Q: What does HSE06 give for WMoRuCo5 (C2)?
A: The density of states within about 0.4 eV of the Fermi energy is 0.482 states/eV per atom.

Task: estimate the rev-vdW-DF2 result for bunsenite (NiO) (remark: doubtful).
Answer: magnetic moment per atom 0.74 μB per atom

Q: What does r2SCAN+D3(BJ) give for GaAlNBi (Pmn21) (+3.6% biaxial strain parallel to (010)) (remark: doubtful)?
A: The energy relative to the unstrained structure is 24.29 meV per atom.

Task: estimate the r2SCAN result for Fe6Pt5Ni (Immm) (ε_biax = +2% in the (100) plane, all other strains zero).
Answer: magnetic moment per atom 1.80 μB per atom

Task: estimate the optB86b-vdW result for Ce2AsCl2I (P4mm) (+1% uniaxial strain along [001]).
Answer: density of states within about 0.2 eV of the Fermi energy 2.434 states/eV per atom, electron spin polarization in an energy window around E_F 96.14 % and maximum local spin moment 1.004 Bohr magnetons

Q: What does PBE0@PBE give for argutite (GeO2) (under uniaxial strain of +1% in the [100] direction, other dimensions fixed)?
A: The calculated minimum direct band gap is 4.066 eV.
When unstrained GeO2 (rutile, P42/mnm) is measured, the band gap is 4.6 eV.

Task: estimate the MS-B86bl result for VFe3 (Pm-3m) (remark: doubtful).
Answer: ΔE_f -0.05 eV per atom

Task: estimate the TM result for La6In2N (Fm-3m).
Answer: density of states within about 0.2 eV of the Fermi energy 0.907 states/eV per atom

Q: What does PBEsol give for Ag2HgSnSe4 (Pmn21) (uniaxial [001] strain of -1%)?
A: The calculated energy gap is 0.00 eV.

Task: estimate the HSE06 result for ZrAg3 (P4/nmm).
Answer: calculated energy gap 0.00 eV

Task: estimate the r2SCAN result for V6GaIr (Pm-3).
Answer: ΔE_f -0.41 eV per atom

Task: estimate the HSE06 result for AlTeS (P21/c) (applied [010]–[001] shear of +1.5%).
Answer: calculated energy gap 0.00 eV

Q: What does PBEsol give for Be2HgZn2Se5 (R3m)?
A: The ΔE_f is -0.55 eV per atom.

Q: What does HSE06+D3 give for InSeCl7 (P1) (pressure: 2 GPa)?
A: The calculated minimum direct band gap is 4.231 eV.

Q: What does PBEsol give for Ca2Fe2Pb2C (C2/m)?
A: The ΔE_f is -0.08 eV per atom.

Q: What does rev-vdW-DF2 give for SbInPAs (R3m) (at 4 GPa)?
A: The density of states within about 0.2 eV of the Fermi energy is 0.274 states/eV per atom and the avg. Fermi velocity v_F is 5.412 10⁵ m/s.

Task: estimate the MACE-MPA-0 (machine-learned potential) result for CaCdTi4O8 (Amm2) (remark: without LO-TO splitting).
Answer: highest optical phonon frequency at Γ 619 cm-1

Task: estimate the PBEsol result for Zn2MnPN4 (Amm2).
Answer: Hill-averaged shear modulus G_H 87.23 GPa, VRH Young's modulus 227.2 GPa, maximum local spin moment 3.189 Bohr magnetons, Poisson's ratio ν_H in the Hill approximation 0.302, isotropic aggregate V_P 7.563 km/s and transverse elastic wave velocity in the polycrystal 4.028 km/s

Task: estimate the r2SCAN result for anti-CdI2-type Ti2O (P-3m1) (uniaxial [1-100] strain of -2%).
Answer: density of states within about 0.2 eV of the Fermi energy 0.330 states/eV per atom, avg. Fermi velocity v_F 4.145 10⁵ m/s, energy relative to the unstrained structure 4.774 meV per atom and uniaxial tensile stress (negative in compression) -5.949 GPa

Task: estimate the r2SCAN result for Rb3NaAu2Bi2 (Pm).
Answer: electron effective mass 0.27 m₀

Q: What does Stillinger-Weber (force field) give for Cd2Zn2Se3Te (P3m1)?
A: The atomic volume is 26.4 Å³/atom.

Q: What does SevenNet-0 (machine-learned potential) give for AuSeO3 (P21/m)?
A: The ΔE_f is -0.30 eV per atom.

Q: What does SG4 give for BiSbTe3 (C2/m)?
A: The density of states within about 0.2 eV of the Fermi energy is 0.142 states/eV per atom.

Task: estimate the r2SCAN+rVV10 result for Ta2Ni3PdAu2 (Ibam) (Ibam site ordering, fraction of unlike pairs = 25%) (remark: doubtful: it includes the strain energy of another functional's geometry).
Answer: ΔE_f -0.21 eV per atom